DFT results

1. AlCo₃Ge₂ in P6/mmm, #191: HSE06 (remark: doubtful: it includes the strain energy of another functional's geometry) enthalpy of formation -0.06 eV atom⁻¹
2. HgMg3Te4 in Amm2: r2SCAN+SOC (remark: doubtful: it includes the strain energy of another functional's geometry) enthalpy of formation -0.83 eV atom⁻¹
3. MgIn₂SeS₃ in P1, #1, uniaxial strain ∥ [100]: +2.4%: GGA-PBEsol (remark: without LO-TO splitting) ω_max(Γ) 338 cm^-1
4. Cs₂CuAgPo₂ in P4̄m2, #115: r²SCAN maximum zone-centre vibrational frequency of the computational cell 102.9 cm^-1
5. ordered Al₁.₅Ga₀.₅PBi in C2, #5: B3LYP (remark: doubtful: it includes the strain energy of another functional's geometry) energy of mixing ΔE_mix (reference states: Al₂PBi and Ga₂PBi, both in space group I4̄2d) 1.289 meV per atom
6. CsK3AuCl3 in Pm-3m, +3% biaxial strain in the (111) plane, other dimensions held: GGA-PBEsol calculated Eg (direct) 3.879 eV
7. MgCd₂Te₃ in P3̄m1, #164: r²SCAN ρ 6.324 g/cm³, mean nearest-neighbor separation 3.013 Å, lattice parameter along the a axis 4.275 Å, lattice constant c 10.48 Å, avg. NN distance at the Te site (6 neighbors) 3.024 Å
8. Cu2AuZn3 in P4/mmm: rSCAN D(E) averaged from about 0.2 eV below to about 0.2 eV above EF 0.241 states/eV per atom
9. Mo₂RhPt in P4/mmm, #123: r²SCAN lattice parameter along the a axis 3.840 Å, lattice constant c 4.031 Å, ρ 13.69 g/cm³, mean nearest-neighbor separation 2.715 Å
10. Rb2LiAgThO4 in Cm: r²SCAN (remark: doubtful: the cell and its end members may not have kept one structure) energy of mixing ΔE_mix (reference states: Rb₂Li₂ThO₄ and Rb₂Ag₂ThO₄, both in space group C2/m) 22.74 meV per atom
11. InGa2B2As5 in R3m, at 3 GPa: PET-OMat-S (machine-learned potential) volume 19.9 Å³ per atom
12. Ag₂N₂C₂SO in Pm, #6: LDA (remark: doubtful: it includes the strain energy of another functional's geometry) enthalpy of formation 0.02 eV atom⁻¹
13. WIr in P4/nmm, #129: r²SCAN calculated VBM–CBM gap 0.00 eV
14. TaCu₂Al₃ in P4/mmm, #123: vdW-DF2 volume 15.2 Å³ per atom
15. Cu₂ZnIn₂Se₃S₂ in Cm, #8: HSE06 volume 23.2 Å³ per atom
16. HfTaNbIr in F4̄3m, #216: HSEsol+SOC calculated VBM–CBM gap 0.00 eV
17. V₂TiSiC₄ in P3m1, #156: PET-OMAD-S (machine-learned potential) C44 64.18 GPa, ν (Hill average) 0.328, speed of sound (longitudinal, polycrystalline) 8.467 km/s, vt (polycrystal) 4.284 km/s, Debye temperature ΘD from the average sound velocity 635.3 K
18. Ta₂O₅ (tantalum pentoxide) in Cmmm, #65, under +1.2% shear between [100] and [010]: HSE06 calculated VBM–CBM gap 3.63 eV [lab value: unstrained Ta2O5 (phase not stated): band gap = 4.0 eV (approximate)]
19. Yb₂O₂Se (ytterbium oxyselenide) in P3̄m1, #164: GAM (remark: 4f levels left out) calculated VBM–CBM gap 2.14 eV
20. MgSnP₂O₈ in C2/m, #12: SevenNet-0 (machine-learned potential) (remark: without LO-TO splitting) ω_max(Γ) 1168 cm^-1
21. Mo2IrRh in P4/mmm, +0.8% biaxial strain in the (001) plane: MACE-MPA-0 (machine-learned potential) volume 15.0 Å³ per atom
22. Fe₂Co in I4/mmm, #139: r2SCAN+rVV10 D(E) averaged from about 0.2 eV below to about 0.2 eV above EF 0.350 states/eV per atom, mean Fermi speed 6.038 10⁵ m/s, spin polarization P close to the Fermi level -19.75 %, largest atomic spin magnetic moment 2.926 Bohr magnetons
23. Cd3ZnTe4 in R3m: r²SCAN wavenumber of the lowest-lying optical phonon at the Brillouin zone centre (negative if imaginary) 24.77 cm^-1, isotropic average of the lattice thermal conductivity tensor at 300 K 3.984 W m-1 K-1, phonon thermal conductivity perpendicular to the c-axis at 300 K 4.081 W m-1 K-1, average κL at 300 K (isotopically pure) 4.046 W m-1 K-1
24. LiZnSbO₄ in I4̄, #82: MS-PBEl electron effective mass m* 0.44 m_e